Calculated properties

GW (G0W0 from r2SCAN) gives C10H12N2 [Cc] (at 1 GPa) a theoretical smallest direct gap of 5.009 eV.

GW (G0W0 from HSE06) gives CH3SiNO [Pnma] (at 4 GPa) a theoretical smallest direct gap of 8.916 eV.

hybrid DFT (HSE06) predicts that MgCd3SSe3 [P3m1] (-4.5% biaxial strain in the (0001) plane, other dimensions held) has a theoretical smallest direct gap of 2.094 eV, an energy relative to the unstrained cell of 46.83 meV/atom and a mean in-plane stress, positive in tension of -6.421 GPa.

r2SCANh predicts that Sn3HfS3Se5 [P3m1] (-1% biaxial strain in the (0001) plane) has a theoretical smallest direct gap of 1.848 eV and a median energy of the optical transitions of 5.633 eV.

r2SCAN+rVV10 predicts that C13H6Cl2N3O2 [P21/c] (-3% biaxial strain in the (001) plane) has a theoretical smallest direct gap of 0.882 eV.

hybrid DFT (HSE06) gives CdBiAsO5 [P-1] a theoretical smallest direct gap of 4.706 eV.

DFT-LDA predicts that scheelite-type SrMoO4 [I41/a] (at 16 GPa) has a theoretical smallest direct gap of 3.804 eV.

PBE0@PBE predicts that cadmium carbonate (CdCO3) [R-3c] (on the lattice of ZnCO3) has a theoretical smallest direct gap of 7.115 eV.